- Zr4GeSi in I422, -4.5% biaxial strain in the (100) plane, other dimensions held: r2SCAN meta-GGA (remark: without LO-TO splitting) highest zone-center phonon frequency 368 cm⁻¹
- Ga5As4Sb in R3m: SevenNet-0 (machine-learned potential) (remark: without LO-TO splitting) highest zone-center phonon frequency 217 cm⁻¹
- AlBN2 in P-4m2, +1% biaxial strain in the (001) plane: DFT (PBEsol) (remark: without LO-TO splitting) highest zone-center phonon frequency 1047 cm⁻¹
- GaInSe2 in P3m1: HSE06+D3 (remark: without LO-TO splitting) highest zone-center phonon frequency 272 cm⁻¹
- tetrataenite (FeNi), -1.5% uniaxial strain along [100]: optPBE-vdW (remark: without LO-TO splitting) highest zone-center phonon frequency 282 cm⁻¹
- SnHg2SiAs4 in I-4, -1% biaxial strain in the (001) plane: r2SCAN meta-GGA (remark: without LO-TO splitting) highest zone-center phonon frequency 365 cm⁻¹
- Ga2In2Sb3As in P3m1, +1.5% biaxial strain in the (0001) plane: DFT (PBEsol) (remark: without LO-TO splitting) highest zone-center phonon frequency 209 cm⁻¹
- PdCa3As4 in Immm, on the lattice of Sr3PdAs4: HSE06 hybrid DFT (remark: without LO-TO splitting) highest zone-center phonon frequency 232 cm⁻¹
- InAuZr in F-43m: GAM (remark: without LO-TO splitting) highest zone-center phonon frequency 156 cm⁻¹
- CoGe (cobalt monogermanide) in Pnma, -1% biaxial strain in the (010) plane: DFT (PBEsol) (remark: without LO-TO splitting) highest zone-center phonon frequency 309 cm⁻¹
- NbTa3Na4O12 in Im-3m: DFT (PBEsol) (remark: without LO-TO splitting) highest zone-center phonon frequency 933 cm⁻¹
- AlVO4 (aluminum vanadate) in F-43m: MACE-MPA-0 (machine-learned potential) (remark: without LO-TO splitting) highest zone-center phonon frequency 975 cm⁻¹
- LuLaZnSiO6 in R3: BEEF-vdW (remark: without LO-TO splitting) highest zone-center phonon frequency 701 cm⁻¹
- Hg3ZnTeSe3 in Cm: DFT (PBEsol) (remark: without LO-TO splitting) highest zone-center phonon frequency 204 cm⁻¹
- Cd2KNaAs2 in P4mm: DFT (PBEsol) (remark: without LO-TO splitting) highest zone-center phonon frequency 178 cm⁻¹
- PbPtMg2Sr in I4mm: r2SCAN meta-GGA (remark: without LO-TO splitting) highest zone-center phonon frequency 258 cm⁻¹